Simulation summary

With LAK on r²SCAN geometries, we obtain for a Ga atom (bonded to 4 O; to 5 O without the defect; 2.42 Å from the defect) at an O vacancy (charge 0; the missing O was bonded to 3 Ga; nearest metals Ga at 1.4 Å, Ga at 1.7 Å, Ga at 2.4 Å, Zn at 3.4 Å and Zn at 3.7 Å) in amorphous Ga-Zn oxide (Ga:Zn = 1:2) (remark: such values missed their lab check; a learned potential made the glass; includes a lasting rearrangement of the glass) a quadrupole coupling C_Q of ⁷¹Ga of -21.9 MHz. With r²SCAN with semicore states, we obtain for a Ga atom (bonded to 4 O at 1.79 to 1.93 Å) in amorphous InGaO_x (In/Ga = 1/5) (defect-free, melt-quenched sample 4) (remark: such values missed their lab check; a learned potential made the glass; the sign means little, as η is near 1) a quadrupole coupling C_Q of ⁷¹Ga of 21.3 MHz.